Calculations on ordered LaSb₀.₅As₀.₅ (space group R3̄m, No. 166) (compare: mixture) with RPBE yield an electronic band gap from the Hammer–Hansen–Nørskov (RPBE) functional of 0.00 eV.
With RPBE, we obtain for demicheleite-(Cl) (BiSCl) (compare: mixture) an electronic band gap from the Hammer–Hansen–Nørskov (RPBE) functional of 2.11 eV. In the lab, it shows a band gap of 1.89 eV (SbSI type).
With RPBE, we obtain for Ca₂(OH)₄·3H₂O (space group C2, No. 5) (compare: mixture) an electronic band gap from the Hammer–Hansen–Nørskov (RPBE) functional of 4.70 eV.
With RPBE, we obtain for SrBe2CrN4 (space group P31c) (compare: mixture) an electronic band gap from the Hammer–Hansen–Nørskov (RPBE) functional of 0.94 eV.
With RPBE, we obtain for α-NaOH (space group Cmcm) (compare: structure) an electronic band gap from the Hammer–Hansen–Nørskov (RPBE) functional of 2.51 eV.